Simulation summary

According to DFT-LDA, wurtzite GaN alloyed with Sr and Si at 4.17% and 4.17% of the cation sites, respectively (σ = 0, Ga$_{44}$Sr$_{2}$Si$_{2}$N$_{48}$ SQS (one configuration), homogeneous P reversal, wurtzite → h-BN-like → inverted wurtzite) (remark: not checked against measurements) has an energy barrier for polarization reversal of 475.7 meV per formula unit, an energy difference between the reversed and initial states at fixed dopant positions of 2.5 meV per formula unit and a P$_{s}$ along c (ΔP/2) of 134.9 μC cm⁻².

According to HSE06 on r2SCAN geometries, an O atom (bonded to 2 In and 1 Ga; to 3 In and 1 Ga without the defect; 2.84 Å from the defect) at an O vacancy with one H 3.7 Å away (charge -1; as H on metal; the missing O was bonded to 2 In and 1 Ga; the metals nearest to the vacant site are In at 2.0 Å, In at 2.0 Å, In at 3.4 Å, In at 3.4 Å and In at 3.5 Å) in amorphous indium-gallium oxide (3:1 In:Ga) (remark: such values missed their lab check; a learned potential made the glass; metals trap two of the electrons, and in HSE06 such forms are almost never as stable as charge +1) has a ¹⁷O quadrupolar coupling constant C_Q of 4.85 MHz.

At the r2SCAN+rVV10 level, the reaction O-H* + Hf(NMe2)4 → O-Hf(NMe2)3* + HNMe2 (first ligand exchange) on hydroxylated monoclinic HfO$_{2}$(-111) surface bearing 2.3 terminal OH, 2.3 bridging OH and 2.3 H$_{2}$O per nm² (1.31 nm² supercell) shows a slab HOMO energy vs. vacuum after reaction (any gas-phase product removed) of -4.89 eV, a slab LUMO energy relative to vacuum after the reaction step (any gaseous product removed) of -1.47 eV and a Δμ$_{z}$ per cell (z outward, surface after the step minus surface before, any gaseous product removed) of 0.23 e Å.

At the RPBE on rescaled r2SCAN geometries level, an additional S atom in a-Ru$_{50}$Ta$_{50}$ (in one cell, at the most stable site, with nearby atoms Ta 2.38, Ru 2.39, Ta 2.40, Ta 2.54, Ta 2.57, Ru 2.58, Ta 2.74, Ta 2.85 Å away, without zero-point energy) (remark: not checked against measurements; a learned potential made the glass) shows a dissolution energy per atom from gaseous triplet S$_{2}$ at the most stable site of -1.67 eV.

According to r2SCAN meta-GGA, Al on Si's site next to S on O's site in alpha-quartz SiO2 [P3221] (charge +1, C1 symmetry, atom: the defect's Al, with 4 O as neighbours) (remark: the structure may be metastable in r2SCAN) has an Einstein frequency along the stiffest axis (all other atoms fixed) of 653 cm^-1, an Einstein wavenumber along the intermediate principal axis (all other atoms fixed) of 474 cm^-1 and a lowest principal Einstein frequency of the atom with the rest of the lattice held fixed of 355 cm^-1.

According to r2SCAN meta-GGA, Pd solute at the Σ9 (111)/(-1-15)[1-10] asymmetric tilt GB in fcc Cu (solute swapped for a Cu atom 3.4 Å from the plane of the boundary, one per 1.00 nm² of boundary area) (remark: this method missed its lab check) has a solute binding energy relative to a substitutional site in bulk Cu, negative if bound of -0.10 eV.

According to RPBE, an individual Ni atom on the (100) surface of Fe (remark: the same calculation in r2SCAN+rVV10 missed its lab check on barriers) has an adatom migration barrier for hopping in the most favorable direction of 0.915 eV and a surface exchange barrier of 0.809 eV.

At the rev-vdW-DF2 level, Pd in place of one Si atom in the top plane of the Si-terminated tetragonal WSi2(112) surface (remark: this method missed its lab check on pure metals; metastable, as the impurity lies lower away from the site) shows an E$_{sub}$ (Pd replacing Si, solid Pd and Si as references) of 0.19 eV and a ΔE$_{seg}$ (this site minus the equivalent site at 4.4 Å depth) of -1.74 eV.